Calculated properties

* Na2GeTeO6 in R3: HSE06 hybrid DFT calculated band gap 4.94 eV